Simulation summary

compound & system & functional & remark & result \\
\hline
amorphous Ru54W36C10 & melt-quenched & PBEsol & a learned potential made the glass & typical distance from C to the nearest C 3.25 Å; typical distance from C to the nearest W 2.12 Å; typical distance from C to the nearest Ru 2.04 Å; typical distance from W to the nearest W 2.72 Å; typical distance from W to the nearest Ru 2.55 Å; typical distance from Ru to the nearest Ru 2.57 Å \\
a-Ru$_{54}$Ta$_{36}$C$_{10}$ & amorphized by a melt-quench cycle & PBEsol & a learned potential made the glass & typical distance from C to the nearest C 3.31 Å; typical distance from C to the nearest Ta 2.17 Å; typical distance from C to the nearest Ru 2.04 Å; typical distance from Ta to the nearest Ta 2.95 Å; typical distance from Ta to the nearest Ru 2.56 Å; typical distance from Ru to the nearest Ru 2.58 Å \\